Calculated properties

bare Cu(100) substrate, ordered monolayer of the alkyne C6H10 (R-C≡CH → RCC* + ½ H2, R = butyl), 4.51 molecules per nm², 2 per cell
functional: BEEF-vdW on rev-vdW-DF2 geometries
remark: not checked against measurements
ΔE_rxn per molecule (vs uncoated surface + gas, negative if favourable): -0.76 eV
work function Φ of the uncoated substrate: 4.73 eV